- Ge4SeS3 (P-1), interstitial Cl, an ordered alloy: HSE06 (remark: this charge state isn't settled) nearest-neighbour Cl–Ge distance, charge state +1 2.11 Å, nearest-neighbour Cl–Ge distance, charge state -1 2.21 Å
- amorphous mixed oxide of indium, gallium and zinc in the atomic proportions 2:1:1, O atom (neighbours Ga at 1.85 Å (which has 4 O), Zn at 1.91 Å (4 O), In at 2.23 Å (5 O), In at 2.24 Å (6 O); 3.13 Å from the defect) at an O vacancy (charge +2; the missing O was bonded to 1 In and 2 Ga; nearest metals Ga at 1.7 Å, Ga at 2.2 Å, In at 2.3 Å, Zn at 3.1 Å and In at 3.3 Å), 1 eV broadening, energies calibrated against the measured ZnO peak: LAK with a full core hole on r2SCAN geometries (remark: not checked against measurements; a learned potential made the glass; includes a lasting rearrangement of the glass) X-ray absorption cross-section σ at O K-edge peak 1 of 5 0.82 Mb, absolute height of the 2nd of 5 peaks in the oxygen K-edge absorption spectrum 0.93 Mb, O K-edge XANES peak cross-section (peak 3 of 5) 0.84 Mb, σ<sub>abs</sub> at the 4th of 5 O K-edge maxima 0.56 Mb, σ<sub>abs</sub> at the 5th of 5 O K-edge maxima 0.36 Mb